Simulation summary

| Crystal | Symmetry | System | Functional | Result |
|---|---|---|---|---|
| Pb3Sn2Se2Te3 | C2/m | (100) surface, 19.1 Å film | HSE | calculated direct band gap 0.514 eV |
| Sr2Ag3GaAl4 | P-4m2 | neutral Ar interstitial, 30-atom cell | GGA-PBEsol | density of electronic states g(E) within roughly 0.4 eV on either side of the Fermi level 0.415 states/eV per atom |